First-principles data

At the PET-OMat-S (machine-learned potential) level, cubic CoIn₂ (space group No. 225) shows a bulk modulus B of 81 GPa.
According to r2SCAN, tetragonal AgCu₂SbTe₄ (space group No. 121) has a bulk modulus B of 50 GPa.
At the r2SCAN level, tetragonal Sr₃Ge₂O₇ (space group No. 139) (under uniaxial strain of -3% in the [110] direction) shows an average strain perpendicular to the loading direction of 0.627 %.
At the r2SCANh level, trigonal Hg₂Pb₃SnS₆ (space group No. 156) shows a calculated Eg (direct) of 0.976 eV.
According to OFR2, tetragonal Ti₂Ni₂In (space group No. 127) has a density of electronic states g(E) within roughly 0.2 eV on either side of the Fermi level of 0.578 states/eV per atom.
According to r2SCAN, triclinic AlGa₄NP₄ (space group No. 1) (-1.6% (001) biaxial strain) has an atomic volume of 17.7 A^3/atom.
According to PBEsol, trigonal V₃WSi₂C₆ (space group No. 156) (at the lattice parameters of Nb₃WSi₂C₆) has a density of electronic states g(E) within roughly 0.4 eV on either side of the Fermi level of 0.613 states/eV per atom.
According to r2SCAN, CaSnS2 (space group P4/mmm) has an atomic volume of 23.9 A^3/atom.